{"compound": "shorted parallel-plate capacitor made of (0001)-oriented WZ Al₀.₆₇Sc₀.₃₃N and (111)-oriented, titanium-terminated TiN electrodes", "system": "8 cation planes thick, ordered alloy with zigzag chains of the rarer cation, rock-salt TiN strained to fit the film, single domain, with Y in place of all the outermost cations at its top interface, polarized toward the top interface, planes counted from the interface that the polarization points away from", "method": "r2SCAN+rVV10", "remark": "not checked against measurements; the electrode is strained by up to 5.6%; an interface reacted", "density of states at the Fermi level in cation plane 1 [per eV per cation]": 0.060, "density of states at the Fermi level in cation plane 2 [per eV per cation]": 0.0076, "density of states at the Fermi level in cation plane 3 [per eV per cation]": 0.00083, "density of states at the Fermi level in cation plane 4 [per eV per cation]": 0.00018, "density of states at the Fermi level in cation plane 5 [per eV per cation]": 0.00066, "density of states at the Fermi level in cation plane 6 [per eV per cation]": 0.0060}
{"compound": "shorted FeCAP made of (001)-oriented Pca21 Hf₀.₅Zr₀.₅O₂ and Pd(110) electrodes", "system": "8 cation layers, ordered alloy, fcc Pd strained to match the film, abrupt interfaces, single domain, polarization referenced to cubic fluorite, layers numbered along the polarization direction", "method": "r2SCAN+rVV10", "remark": "not checked against measurements; an electrode reconstructed", "density of states at the Fermi level in cation plane 1 [per eV per cation]": 0.031, "density of states at the Fermi level in cation plane 2 [per eV per cation]": 0.0023, "density of states at the Fermi level in cation plane 3 [per eV per cation]": 0.00015, "density of states at the Fermi level in cation plane 4 [per eV per cation]": 1.3e-05, "density of states at the Fermi level in cation plane 5 [per eV per cation]": 2.8e-05, "density of states at the Fermi level in cation plane 6 [per eV per cation]": 0.00037}
{"compound": "orthorhombic (Pca2_1) ZrO₂(001) ferroelectric capacitor with Ti-terminated TiN(111) electrodes at zero bias", "system": "8 cation planes thick, rock-salt TiN strained to fit the film, abrupt single-domain model, polarization counted from cubic fluorite, with 1/2 O removed for each outermost cation at its top interface, polarized toward the top interface, planes counted from the interface that the polarization points away from", "method": "r2SCAN+rVV10", "remark": "not checked against measurements", "density of states at the Fermi level in cation plane 1 [per eV per cation]": 0.24, "density of states at the Fermi level in cation plane 2 [per eV per cation]": 0.019, "density of states at the Fermi level in cation plane 3 [per eV per cation]": 0.0028, "density of states at the Fermi level in cation plane 4 [per eV per cation]": 0.0021, "density of states at the Fermi level in cation plane 5 [per eV per cation]": 0.010, "density of states at the Fermi level in cation plane 6 [per eV per cation]": 0.12}
{"compound": "shorted FeCAP made of (001)-oriented Pca21 HfO₂ and Mo(110) electrodes", "system": "8 cation planes thick, bcc Mo strained to fit the film, abrupt single-domain model, polarization counted from cubic fluorite, polarized from bottom to top, with one O moved from the film's outermost layer into the electrode at the top interface, one per 79 Å², neutral cell, planes counted from the interface that the polarization points away from", "method": "r2SCAN+rVV10", "remark": "not checked against measurements", "density of states at the Fermi level in cation plane 1 [per eV per cation]": 0.10, "density of states at the Fermi level in cation plane 2 [per eV per cation]": 0.0057, "density of states at the Fermi level in cation plane 3 [per eV per cation]": 0.00029, "density of states at the Fermi level in cation plane 4 [per eV per cation]": 2.3e-05, "density of states at the Fermi level in cation plane 5 [per eV per cation]": 5.3e-05, "density of states at the Fermi level in cation plane 6 [per eV per cation]": 0.00072}
{"compound": "orthorhombic (Pca2_1) Hf₀.₅Zr₀.₅O₂(001) ferroelectric capacitor with Ti-terminated TiN(111) electrodes at zero bias", "system": "8 cation planes thick, ordered alloy, rock-salt TiN strained to fit the film, abrupt single-domain model, polarization counted from cubic fluorite, with W in place of the metal of the electrode's first plane at its top interface, polarized away from the top interface, planes counted from the interface that the polarization points away from", "method": "r2SCAN+rVV10", "remark": "not checked against measurements; the film became distorted at an interface", "density of states at the Fermi level in cation plane 1 [per eV per cation]": 0.12, "density of states at the Fermi level in cation plane 2 [per eV per cation]": 0.0086, "density of states at the Fermi level in cation plane 3 [per eV per cation]": 0.00057, "density of states at the Fermi level in cation plane 4 [per eV per cation]": 0.00012, "density of states at the Fermi level in cation plane 5 [per eV per cation]": 0.00069, "density of states at the Fermi level in cation plane 6 [per eV per cation]": 0.010}
{"compound": "shorted parallel-plate capacitor made of (0001)-oriented WZ AlN and (111)-oriented, titanium-terminated TiN electrodes", "system": "8 cation planes thick, rock-salt TiN strained to fit the film, abrupt single-domain model, with 2/3 N added for each outermost cation at its top interface, polarized toward the top interface, planes counted from the interface that the polarization points away from", "method": "r2SCAN+rVV10", "remark": "not checked against measurements", "density of states at the Fermi level in cation plane 1 [per eV per cation]": 0.016, "density of states at the Fermi level in cation plane 2 [per eV per cation]": 0.0010, "density of states at the Fermi level in cation plane 3 [per eV per cation]": 0.00014, "density of states at the Fermi level in cation plane 4 [per eV per cation]": 1.6e-05, "density of states at the Fermi level in cation plane 5 [per eV per cation]": 1.5e-05, "density of states at the Fermi level in cation plane 6 [per eV per cation]": 9.4e-05}
{"compound": "wurtzite-type AlN(0001) layer contacted on both sides by grounded RuAl(110) electrodes", "system": "8 cation planes thick, CsCl-type RuAl strained to fit the film, abrupt single-domain model, polarized from bottom to top, with one N vacancy in the outermost layer at the bottom interface, one per 83 Å², neutral cell, planes counted from the interface that the polarization points away from", "method": "r2SCAN+rVV10", "remark": "not checked against measurements; the electrode is strained by up to 6.2%; an electrode reconstructed", "density of states at the Fermi level in cation plane 1 [per eV per cation]": 0.0083, "density of states at the Fermi level in cation plane 2 [per eV per cation]": 0.00055, "density of states at the Fermi level in cation plane 3 [per eV per cation]": 6.1e-05, "density of states at the Fermi level in cation plane 4 [per eV per cation]": 1.3e-05, "density of states at the Fermi level in cation plane 5 [per eV per cation]": 6.1e-05, "density of states at the Fermi level in cation plane 6 [per eV per cation]": 0.00052}
{"compound": "shorted capacitor of tetragonal (P4mm) PbTiO₃ (001) on SrO-ended SrRuO₃(001) and under Ir(001)", "system": "17 cation planes thick, ending in TiO2, cubic perovskite SrRuO3 and fcc Ir strained to fit the film, abrupt single-domain model, polarized away from the top interface, reached by spontaneous reversal from the opposite polarity, planes counted from the interface that the polarization points away from", "method": "r2SCAN+rVV10", "remark": "not checked against measurements", "density of states at the Fermi level in cation plane 1 [per eV per cation]": 0.14, "density of states at the Fermi level in cation plane 2 [per eV per cation]": 0.0050, "density of states at the Fermi level in cation plane 3 [per eV per cation]": 0.0045, "density of states at the Fermi level in cation plane 4 [per eV per cation]": 0.00030, "density of states at the Fermi level in cation plane 5 [per eV per cation]": 0.00018, "density of states at the Fermi level in cation plane 6 [per eV per cation]": 2.6e-05}
{"compound": "shorted FeCAP made of (001)-oriented Pca21 ZrO₂ and W(110) electrodes", "system": "8 cation planes thick, bcc W strained to fit the film, abrupt single-domain model, polarization counted from cubic fluorite, with 1/2 H added for each outermost cation at its top interface, polarized away from the top interface, planes counted from the interface that the polarization points away from", "method": "r2SCAN+rVV10", "remark": "not checked against measurements", "density of states at the Fermi level in cation plane 1 [per eV per cation]": 0.083, "density of states at the Fermi level in cation plane 2 [per eV per cation]": 0.0046, "density of states at the Fermi level in cation plane 3 [per eV per cation]": 0.00022, "density of states at the Fermi level in cation plane 4 [per eV per cation]": 2e-05, "density of states at the Fermi level in cation plane 5 [per eV per cation]": 5e-05, "density of states at the Fermi level in cation plane 6 [per eV per cation]": 0.00060}
{"compound": "shorted Al₀.₈₆Sc₀.₁₄N thin-film capacitor (wurtzite structure, (0001) orientation) with WN(0001) electrodes terminated by tungsten", "system": "8 cation layers, chemically ordered alloy with zigzag chains of the minority cation, NiAs-structured WN strained to fit the film, sharp single-domain model, layers numbered in the direction of the polarization", "method": "r2SCAN+rVV10", "remark": "not checked against measurements", "density of states at the Fermi level in cation plane 1 [per eV per cation]": 0.016, "density of states at the Fermi level in cation plane 2 [per eV per cation]": 0.0013, "density of states at the Fermi level in cation plane 3 [per eV per cation]": 0.00014, "density of states at the Fermi level in cation plane 4 [per eV per cation]": 2.6e-05, "density of states at the Fermi level in cation plane 5 [per eV per cation]": 0.00014, "density of states at the Fermi level in cation plane 6 [per eV per cation]": 0.00077}
{"compound": "short-circuited CoSi₂/o-Hf₀.₅Zr₀.₅O₂/CoSi₂ heterostructure (polar Pca2_1 phase, Si-terminated electrodes, all layers (001)-oriented)", "system": "8 cation planes thick, ordered alloy, fluorite-type CoSi2 strained to fit the film, abrupt single-domain model, polarization counted from cubic fluorite, with 1/2 H added for each outermost cation at its top interface, polarized toward the top interface, planes counted from the interface that the polarization points away from", "method": "r2SCAN+rVV10", "remark": "not checked against measurements; the electrode is strained by up to 5.1%", "density of states at the Fermi level in cation plane 1 [per eV per cation]": 0.065, "density of states at the Fermi level in cation plane 2 [per eV per cation]": 0.0071, "density of states at the Fermi level in cation plane 3 [per eV per cation]": 0.00026, "density of states at the Fermi level in cation plane 4 [per eV per cation]": 2.1e-05, "density of states at the Fermi level in cation plane 5 [per eV per cation]": 5.1e-05, "density of states at the Fermi level in cation plane 6 [per eV per cation]": 0.00041}